Q: What does r2SCAN+rVV10 give for a shorted capacitor of wurtzite AlN (0001) between IrAl(110) electrodes (8 cation planes thick, CsCl-type IrAl strained to fit the film, abrupt single-domain model, polarized from bottom to top, with one N moved from the film's outermost layer into the electrode at the bottom interface, one per 83 Å², neutral cell) (remark: not checked against measurements; the electrode is strained by up to 5.8%; an electrode reconstructed; the defect may be spread over several sites)?
A: The number of electrons that the defect gives the top electrode's own atoms (Bader) is 0.23 and the depth of the moved N past the electrode's first metal plane is 0.97 Å.